DFT results

* CsBeBr3 [R3m], Se substituting for Br, 1 in 27: GGA-PBEsol ΔE_sub 2.66 eV